Computed values

1. TiVInC (P6<sub>3</sub>mc, no. 186), neutral vacancy on the C sublattice (v<sub>C</sub>), 32-atom cell, from the pure elements: r²SCAN (remark: doubtful: the cells may be in different spin or electronic states, so their differences needn't come from the stated change) formation energy 3.2 eV
2. Ir<sub>6</sub>CoGa<sub>5</sub> (Immm, no. 71), neutral vacancy on the Ga sublattice (V<sub>Ga</sub>) (site 2 of 3), 24-atom cell, from the pure elements: GGA-PBEsol formation energy 1.6 eV
3. Rb<sub>2</sub>Zn<sub>2</sub>OS<sub>2</sub> (C2/m, no. 12), neutral vacancy on the Zn sublattice (V<sub>Zn</sub>), 28-atom cell, from the pure elements: MACE-MPA-0 (machine-learned potential) formation energy 3.0 eV
4. Nb<sub>5</sub>Ga<sub>2</sub>Sb (I4/mcm, no. 140), neutral native Nb interstitial (Nb<sub>i</sub>), 32-atom cell, from the pure elements: SevenNet-l3i5 (machine-learned potential) (remark: doubtful) formation energy 4.3 eV
5. In2Al5P2As5 (Cm), neutral Al vacancy (site 1 of 5), 42-atom cell, from the pure elements: r2SCAN+SOC formation energy 4.7 eV
6. LuPb<sub>2</sub>SbO<sub>6</sub> (C2/m, no. 12), neutral Lu-on-Pb antisite (Lu<sub>Pb</sub>), 30-atom cell, from the pure elements: r²SCAN formation energy -3.4 eV
7. ScRh<sub>2</sub>Si (I4/mmm, no. 139), neutral Rh-on-Si antisite (Rh<sub>Si</sub>), 32-atom cell, from the pure elements: GGA-PBEsol formation energy 1.3 eV
8. MgLa2Ni4Ge3 (P-4m2), neutral Ge vacancy (4-fold site), 30-atom cell, from the pure elements: r2SCAN+SOC (remark: doubtful: it includes the strain energy of another functional's geometry) formation energy 3.3 eV
9. La<sub>2</sub>Au<sub>3</sub>Zn<sub>4</sub>Ga (P-4m2, no. 115), neutral vacancy on the Au sublattice (V<sub>Au</sub>) (4-fold site), 30-atom cell, from the pure elements: r2SCAN-L (remark: doubtful: it includes the strain energy of another functional's geometry) formation energy 1.0 eV
10. In<sub>6</sub>AlP<sub>6</sub>Sb (R3m, no. 160), neutral Al-on-P antisite (Al<sub>P</sub>) (site 5 of 6), 42-atom cell, from the pure elements: r2SCAN+rVV10 (remark: doubtful: it includes the strain energy of another functional's geometry) formation energy 2.7 eV
11. CaZr<sub>2</sub>Pd<sub>9</sub> (P4/mmm, no. 123), neutral vacancy on the Zr sublattice (V<sub>Zr</sub>), 24-atom cell, from the pure elements: r²SCAN formation energy 5.1 eV
12. Mg<sub>2</sub>Cd<sub>3</sub>HgTe<sub>6</sub> (P3m1, no. 156), neutral vacancy on the Mg sublattice (V<sub>Mg</sub>) (site 2 of 2), 36-atom cell, from the pure elements: r²SCAN formation energy 4.2 eV